DFT results

Crystal  System  Functional  Remark  Lowest single-hop migration barrier [eV]  Transition-state solution energy for the easiest hop, relative to bulk hafnium [eV]
Hf atom inserted into amorphous Ta50N32O18  atom relaxed after insertion at the largest voids, unweighted mean over sites  DFT (r2SCAN)  this method missed its lab check; a learned potential made the glass; some hops don't start from their lowest state; single hops understate the barrier to diffusion  1.11  -0.14